{"formula": "PbSnBa2O6", "case": "thin film exposing the (100) face, ~9 Å thick, outermost O replaced by Se", "xc": "HSEsol", "calculated bandgap [eV]": 0.63}